{"compound": "Sr2AlNbO6", "space_group": "Fm-3m", "system": "Hf substituting for Nb, 1 in 4", "method": "PBEsol", "remark": "doubtful", "cell spin magnetic moment [μ_B]": 0.296, "largest on-site spin moment [μ_B]": 0.026}
{"compound": "γ-CuTi-type TiAg", "system": "Ta replacing Ti (Ta_Ti), sublattice concentration 1/16", "method": "PBEsol", "ΔE_sub [eV]": 0.48}
{"compound": "chalcopyrite ZnGeAs2", "space_group": "I-42d", "measured": "band gap = 1.16 eV (chalcopyrite)", "method": "r2SCAN0", "calculated largest energy gap near the Fermi level [eV]": 1.981, "calculated energy gap between occupied and unoccupied states [eV]": 1.981}
{"compound": "KNaMg2Bi2", "space_group": "P4mm", "method": "r2SCAN", "unit-cell parameter a [Å]": 4.811, "cell parameter along the c axis [Å]": 8.175}
{"compound": "MgCd2STe2", "space_group": "Imm2", "method": "optB86b-vdW", "calculated min. direct gap [eV]": 0.995}
{"compound": "orthorhombic perovskite CaTiO3", "system": "Bi replacing Ti (Bi_Ti), sublattice concentration 1/8", "method": "r2SCAN", "ΔE_sub [eV]": 8.66}
{"compound": "YScCu2O2Se2", "space_group": "P4mm", "method": "HISS+SOC", "calculated largest energy gap near the Fermi level [eV]": 2.439, "calculated energy gap between occupied and unoccupied states [eV]": 2.439}
{"compound": "Ni12P5", "space_group": "P-1", "system": "neutral P vacancy (10-fold site), 34-atom cell, P-rich", "method": "HSE06", "remark": "doubtful: it includes the strain energy of another functional's geometry", "ΔEf [eV]": 2.38}